| compound | symmetry | system | functional | remark | result | measured |
|---|---|---|---|---|---|---|
| tetragonal Sr2BiNbO6 | I4/m | - | DFT-PBEsol | - | hole effective mass (harmonic mean over directions) 0.424 m_e; max. Γ phonon freq. (computed cell) 752.7 1/cm | - |
| orthorhombic CsAg2I3 | Cmcm | - | DFT-PBEsol | - | B0 11 GPa | - |
| trigonal Hg3Zn2CdS3Se3 | P31m | neutral V_S defect (next to 1 Cd and 3 Hg), relative to the pure elements, supercell of 36 atoms | DFT-r2SCAN | - | defect formation energy 1.76 eV | - |
| rhombohedral ordered SnS0.5Se0.5 | R-3m | (11-20) slab, 6.2 Å thick film | PET-MAD-S 1.6 (machine-learned potential) | - | surface energy per unit area 0.54 J/m2 | - |
| WMoS4 | Pmma | sheet, 3 layers | PBE+D3(BJ) | - | average nearest-neighbour interatomic distance 2.403 Å; vertical height h between the lowest and highest atoms 15.29 Å; average interlayer distance d 6.072 Å | - |
| LaHg2 | P6/mmm | (11-20) surface, 12.5 Å film | DFT (LDA) | - | surface energy per unit area 1.12 J/m2 | - |
| orthorhombic copper aluminum oxide | Pna2_1 | (100) slab, 13.0 Å thick film | DFT-PBEsol | - | conduction band minimum below the vacuum level 4.15 eV | - |
| rhombohedral Sc3GaO6 | R-3 | - | DFT-PBEsol | - | ρ 4.300 g/cm^3; average nearest-neighbour interatomic distance 2.026 Å; cell length a 5.251 Å; c-axis length 14.58 Å; mean interatomic distance between scandium and its 6 nearest neighbouring atoms 2.127 Å; mean interatomic distance between gallium and its 6 nearest neighbouring atoms 2.012 Å | - |
| monoclinic ordered Zr3Co2Ge0.5Si2.5 | Cm | - | DFT (LDA) | - | density of states within about 0.4 eV of the Fermi energy 0.755 states/eV per atom | - |
| aluminum | - | film with its surfaces parallel to the (11-20) planes, ≈10 Å thick, Al → W substitution at the outermost Al sites | DFT-PBE | - | density of states within about 0.2 eV of the Fermi energy 0.603 states/eV per atom | - |
| HfGeO4 | I41/a | (001) surface, 10.4 Å film | DFT-PBEsol | - | E_vac − E_VBM 7.59 eV | - |
| MgZn4O5 | R3m | neutral O vacancy (site 2 of 5), 30-atom cell, from the pure elements | DFT-PBE | - | defect formation energy 5.25 eV | - |
| hexagonal ordered Hg0.5Zn0.5S | P6_3mc | - | DFT-PBEsol | - | cell length a 3.945 Å; c-axis length 13.14 Å | - |
| ruthenium | - | - | DFT-r2SCAN | - | density of states within about 0.4 eV of the Fermi energy 0.761 states/eV per atom | - |
| orthorhombic SnSSe | Imma | (110) slab, 8.0 Å thick film | DFT-r2SCAN | - | conduction band minimum below the vacuum level 5.05 eV | - |
| trigonal InAuSb2 | P3m1 | - | DFT-r2SCAN | - | cell length a 4.336 Å; c-axis length 7.786 Å | - |
| strontium oxide | - | film with its surfaces parallel to the (001) planes, ≈13 Å thick, Sr → Mn substitution at the outermost Sr sites | DFT-PBEsol | - | largest atomic spin magnetic moment 4.460 μB | - |
| trigonal ordered Ga0.5Al0.5N | P3m1 | (11-20) slab, 6.3 Å thick film | HSE06@PBE | - | E_vac − E_VBM 6.72 eV | - |
| wurtzite AlP | P63mc | - | DFT-PBE | - | cell length a 3.889 Å; c-axis length 6.376 Å | - |
| cubic MgLuLi2 | Fm-3m | - | DFT-PBE | - | formation energy 0.10 eV atom⁻¹ | - |
| orthorhombic ordered KCl0.6Br0.4 | Immm | (100) slab, 9.0 Å thick film | DFT-PBE | doubtful: it includes the strain energy of another functional's geometry | surface energy per unit area 0.26 J/m2 | - |
| FeNi2 | P2/m | (001) surface, 18.1 Å film | DFT-PBEsol | - | vacuum work function 5.14 eV | - |
| RuNi | - | (101) film, about 8 Å thick ({111} on the underlying cubic axes), with Ag for the outermost Ni | DFT (LDA) | - | density of states within about 0.2 eV of the Fermi energy 1.355 states/eV per atom | - |
| silicon | - | (001) slab, H-terminated 9.6 Å slab | optB88-vdW | - | theoretical Eg^dir 1.593 eV | bulk Si (Fd-3m): smallest direct gap 3.5 eV (approximate value) |